Simulation summary

Calculations on In on Ga's site next to interstitial Be in wurtzite GaN [P63mc] (charge +2, Cs symmetry, local vibrational mode: the 5th highest of 5, in a phonon gap) with r2SCAN yield a fraction of the mode's kinetic energy on one N atom 1.68 Å from the defect Be atom of 0.32, a fraction of the mode's kinetic energy on one N atom 1.67 Å from the defect Be atom of 0.26, a proportion of the vibrational mode's kinetic energy localised on the beryllium of the defect of 0.17, a fraction of the mode's kinetic energy on one N atom 1.63 Å from the defect Be atom of 0.07, a fraction of the mode's kinetic energy on a Ga atom 2.28 Å from the defect's Be atom (larger fraction of 2 such atoms) of 0.06 and a lesser of the fractional contributions to the mode kinetic energy from the 2 Ga neighbours 2.28 Å away from the Be of the defect of 0.04.